Computed values

* interstitial H near the Si₀.₇₅Ge₀.₂₅/Si(001) heterointerface, Si₀.₇₅Ge₀.₂₅ coherent with the Si substrate, in Si₀.₇₅Ge₀.₂₅, 8.3 Å from interface 1, bonds to 2 Si in charge state +1, to 1 Si in charge state -1: TASK (remark: one site in one model; shallow levels aren't counted) q(EF = E_VBM), Si₀.₇₅Ge₀.₂₅ 1 e, stable defect charge state at EF = EC of Si₀.₇₅Ge₀.₂₅ -1 e
* H interstitial near the interface of SiO₂ and Si₀.₇₅Ge₀.₂₅(110) strained to Si, in Si₀.₇₅Ge₀.₂₅, 0.1 Å from interface 2, bonds to 2 Si in charge state +1, to 1 Si in charge state -1: r²SCAN (remark: one site in one model; shallow levels aren't counted; its depth differs with its charge) q(EF = E_VBM), Si₀.₇₅Ge₀.₂₅ 1 e, stable defect charge state at EF = EC of Si₀.₇₅Ge₀.₂₅ -1 e